## [Ga(NH$_{3}$)(H$_{2}$O)$_{5}$]3+ (solvent: water), singlet with an octahedral ligand arrangement
B3LYP-D4/C-PCM with 12 explicit outer waters results
⟨r(Ga–NH₃)⟩: 2.039 Å
average Ga–O distance to the coordinated water molecules: 2.018 Å
H-bond count with outer waters (solute as donor): 12
number of solute–outer water hydrogen bonds with the solute as acceptor: 3

## [Ga(NH$_{3}$)$_{5}$(H$_{2}$O)]3+ (solvent: water), singlet with an octahedral ligand arrangement
B3LYP-D4/C-PCM with 12 explicit outer waters results
⟨r(Ga–NH₃)⟩: 2.084 Å
average Ga–O distance to the coordinated water molecules: 2.106 Å
H-bond count with outer waters (solute as donor): 11
number of solute–outer water hydrogen bonds with the solute as acceptor: 0.00